First-principles data

Hf2Al (I4/mcm) | PBEsol with spin–orbit coupling | highest phonon energy: 53 meV